First-principles data

DFT-PBEsol gives Al₃GaBP₅ (Cm, monoclinic) (uniaxial strain ∥ [001]: -1%) an average electron effective mass of 0.34 m0. In the lab, Ne (solid, Fm-3m) shows an electron mass of 0.5 m_e (from Wannier series of methyl iodide impurity, impurity absorption spectra). GLLB-SC gives Ne (Im-3m) an average electron effective mass of 0.84 m0. r2SCAN+D3(BJ) gives C₆H₁₂N₂PdS₄ (P1̄, triclinic) (under biaxial strain of -1% in the (100) plane) (remark: doubtful) an average electron effective mass of 5.33 m0. DFT-r2SCAN predicts that wurtz-kesterite copper zinc silicon sulfide (under biaxial strain of -4.5% in the (001) plane) has an average electron effective mass of 0.41 m0. DFT-PBEsol gives ordered Sn₀.₅Ge₀.₅Se₀.₁₂₅S₀.₁₂₅Te₀.₇₅ (Pm, monoclinic) (remark: doubtful: the gap is so narrow that the bands may be inverted) an average electron effective mass of 0.14 m0. AK13 gives magnesium metasilicate post-perovskite (Cmcm, orthorhombic) (uniaxial strain ∥ [100]: +1.2%) an average electron effective mass of 0.44 m0. DFT-PBEsol gives LaCN₂Cl (P2₁/m, monoclinic) an average electron effective mass of 2.02 m0. DFT-r2SCAN predicts that C4H5N2O3P (P21/c) (at 2 GPa) has an average electron effective mass of 2.20 m0. DFT-r2SCAN predicts that Cu₃AgTiTe₄ (I222, orthorhombic) (under biaxial strain of -1.6% in the (001) plane) has an average electron effective mass of 0.81 m0. r2SCAN+D3(BJ) gives Xe (Im-3m) an average electron effective mass of 0.41 m0. TASK predicts that KSiO₂H (Cmcm, orthorhombic) (remark: doubtful) has an average electron effective mass of 5.31 m0. TASK gives CaHfSiO₅ (C2/c, monoclinic) an average electron effective mass of 1.09 m0. TASK gives zirconium molybdate (C2/m, monoclinic) an average electron effective mass of 1.04 m0. HISS predicts that C₁₈H₁₆N₂O₄ (P1̄, triclinic) (at 4.5 GPa) has an average electron effective mass of 2.29 m0. r2SCAN+D3(BJ) predicts that CS2 (P42/mnm) (at 2 GPa) has an average electron effective mass of 0.89 m0. TASK gives ordered Sr₀.₅Ca₀.₅PdO₃ (Amm2, orthorhombic) (under uniaxial strain of -2.4% in the [010] direction, other dimensions fixed) (remark: doubtful) an average electron effective mass of 1.65 m0. HSE06+D3(BJ) gives C₄H₈N₁₀O₈ (P1̄, triclinic) (under biaxial strain of +3% in the (001) plane) (remark: doubtful) an average electron effective mass of 5.76 m0. DFT (LDA) predicts that Li6MoO6 (R-3) has an average electron effective mass of 1.76 m0. rev-vdW-DF2 gives Zr₃PtS₈ (P3̄m1, trigonal) an average electron effective mass of 0.59 m0. DFT (LDA) predicts that MgSc₂Te₄ (Ama2, orthorhombic) (remark: doubtful) has an average electron effective mass of 1.95 m0. DFT-r2SCAN gives InGa2Sc3N6 (Amm2) an average electron effective mass of 0.13 m0. DFT-PBEsol predicts that Li₂Ba₂SbBi (P6̄m2, hexagonal) (+3% shear deformation between [0001] and [112̄0]) (remark: doubtful) has an average electron effective mass of 0.32 m0. DFT-PBEsol gives ZrTiO4 (I41md) (at 12 GPa) an average electron effective mass of 1.04 m0. r2SCAN+rVV10 predicts that ordered AlAs₀.₇₅Sb₀.₂₅ (I4̄2m, tetragonal) has an average electron effective mass of 0.23 m0.